Calculated properties

Compound; Symmetry; Case; Method; Remark; Result; experiment
intermetallic Mg2LiPd3In2; #115; -; r2SCAN+rVV10; -; electronic density of states at the Fermi level N(E_F) 0.319 states/eV per atom; -
hexagonal Ag2O; #164; +2% [11-20] uniaxial strain; PBEsol; -; "electronic density of states at the Fermi level N(E_F) 0.668 states/eV per atom; average electron speed at the Fermi level 3.682 10⁵ m/s; E_strain 0.634 meV atom⁻¹; uniaxial stress (tension positive) 0.896 GPa"; -
LaN; Fm-3m; on the lattice of PrN; LDA; -; "electronic density of states at the Fermi level N(E_F) 0.272 states/eV per atom; average electron speed at the Fermi level 3.588 10⁵ m/s"; -
ordered Hf0.5Ti0.5N; #59; same cell size and shape as HfZrN2; PBE; doubtful; electronic density of states at the Fermi level N(E_F) 0.419 states/eV per atom; -
hafnium nitride HfN; #186; -; vdW-DF-cx; -; "electronic density of states at the Fermi level N(E_F) 0.714 states/eV per atom; E − E(P63/mmc) 530.9 meV atom⁻¹"; -
ThCr2Si2-type BaNi2As2; -; -1% [001] uniaxial strain; PBE; -; "electronic density of states at the Fermi level N(E_F) 0.755 states/eV per atom; E_strain 0.224 meV atom⁻¹; uniaxial stress (tension positive) -0.376 GPa"; -
titanium rhenium telluride TiReTe4; #187; external pressure of 3 GPa; optB86b-vdW; doubtful; electronic density of states at the Fermi level N(E_F) 0.766 states/eV per atom; -
Ti2CN; #123; +3% (001) biaxial strain, out-of-plane dimension fixed; LDA (VWN); -; "electronic density of states at the Fermi level N(E_F) 0.345 states/eV per atom; average electron speed at the Fermi level 5.669 10⁵ m/s"; -
yttrium niobium carbide YNbC2; #166; -; PBE; -; "electronic density of states at the Fermi level N(E_F) 0.174 states/eV per atom; average electron speed at the Fermi level 5.155 10⁵ m/s"; -
SnReO5; I4mm; at 1.5 GPa; PBE; -; electronic density of states at the Fermi level N(E_F) 0.364 states/eV per atom; -
intermetallic NiCuAl; #156; +2.4% (10-10) biaxial strain; PBE; -; "electronic density of states at the Fermi level N(E_F) 0.519 states/eV per atom; average electron speed at the Fermi level 5.099 10⁵ m/s; average in-plane stress (σ_xx + σ_yy)/2 (tensile > 0) 4.884 GPa"; -
intermetallic NiZnGa2; #164; external pressure of 2 GPa; PBEsol; -; "electronic density of states at the Fermi level N(E_F) 0.485 states/eV per atom; average electron speed at the Fermi level 8.182 10⁵ m/s"; -
Mn2SbBr; #156; -; rVV10; -; "electronic density of states at the Fermi level N(E_F) 0.577 states/eV per atom; average electron speed at the Fermi level 1.390 10⁵ m/s"; -
Ge2Sb2O5; #164; -; LDA; -; electronic density of states at the Fermi level N(E_F) 0.115 states/eV per atom; -
TaNbC; P3m1; +3% biaxial strain in the (11-20) plane, other dimensions held; PBE; -; "electronic density of states at the Fermi level N(E_F) 0.266 states/eV per atom; E_strain 42.57 meV atom⁻¹; average in-plane stress (σ_xx + σ_yy)/2 (tensile > 0) 14.96 GPa"; -
ordered Ba0.5Sr0.5TaO3; #38; +0.8% [100] uniaxial strain; PBEsol; doubtful; electronic density of states at the Fermi level N(E_F) 0.242 states/eV per atom; -
barium silicide BaSi; #63; same cell size and shape as BaGe; LDA; -; electronic density of states at the Fermi level N(E_F) 0.303 states/eV per atom; -
HfSnS2Se2; #10; +1% (100) biaxial strain, out-of-plane dimension fixed; RPBE; -; electronic density of states at the Fermi level N(E_F) 0.124 states/eV per atom; -
lead ruthenium oxide PbRuO3; #221; same cell size and shape as BaRuO3; PBE; -; "electronic density of states at the Fermi level N(E_F) 0.406 states/eV per atom; spin polarisation of the electronic states near the Fermi level -16.98 %; largest on-site spin moment 1.192 Bohr magnetons"; -
tantalum zinc boride TaZnB4; #47; -; r2SCAN+SOC; -; electronic density of states at the Fermi level N(E_F) 0.172 states/eV per atom; -
RePdAgIn; F-43m; at 4 GPa; PBEsol; -; "electronic density of states at the Fermi level N(E_F) 0.637 states/eV per atom; average electron speed at the Fermi level 3.927 10⁵ m/s; spin polarisation of the electronic states near the Fermi level -7.35 %"; -
hcp Pt; P63/mmc; -; PBE; doubtful; electronic density of states at the Fermi level N(E_F) 1.747 states/eV per atom; -
Rb2MoPAs; #71; -; PBE; -; electronic density of states at the Fermi level N(E_F) 0.977 states/eV per atom; -
γ-Ni; -; -; LDA; -; "electronic density of states at the Fermi level N(E_F) 1.629 states/eV per atom; average electron speed at the Fermi level 2.974 10⁵ m/s; spin polarisation of the electronic states near the Fermi level -80.30 %; Voigt–Reuss–Hill shear modulus 114.7 GPa; E_Hill 299.2 GPa; second-order elastic constant C11 348.4 GPa"; shear modulus 76 GPa (electroformed), Young's modulus 207 GPa, C11 248.1 GPa (fcc, 298 K)
NbSTe; #187; -; LDA; -; electronic density of states at the Fermi level N(E_F) 1.374 states/eV per atom; -
VN; Fm-3m; at 9 GPa; revPBE; -; "electronic density of states at the Fermi level N(E_F) 0.892 states/eV per atom; average electron speed at the Fermi level 4.310 10⁵ m/s"; -
intermetallic TaZn2; #227; +1% [111] uniaxial strain, lateral dimensions fixed; r2SCAN+SOC; -; "electronic density of states at the Fermi level N(E_F) 0.393 states/eV per atom; E_strain 1.393 meV atom⁻¹; uniaxial stress (tension positive) 2.974 GPa"; -
TaVO4; Cmmm; +1.6% biaxial strain in the (001) plane, other dimensions held; PBE; -; "electronic density of states at the Fermi level N(E_F) 0.424 states/eV per atom; spin polarisation of the electronic states near the Fermi level 98.21 %; largest on-site spin moment 1.779 Bohr magnetons; E_strain 7.076 meV atom⁻¹; average in-plane stress (σ_xx + σ_yy)/2 (tensile > 0) 6.572 GPa"; -
MoSiC2; #186; external pressure of 6 GPa; revPBE; -; electronic density of states at the Fermi level N(E_F) 0.321 states/eV per atom; -
ordered TiSe0.5Te1.5; #156; same cell size and shape as Mo2SeTe3; LDA+SOC; -; electronic density of states at the Fermi level N(E_F) 0.792 states/eV per atom; -
silver indium telluride AgInTe2; #156; -; r2SCAN; -; electronic density of states at the Fermi level N(E_F) 0.118 states/eV per atom; -
Ta4C3N; Fmm2; -; r2SCAN+rVV10; -; electronic density of states at the Fermi level N(E_F) 0.590 states/eV per atom; -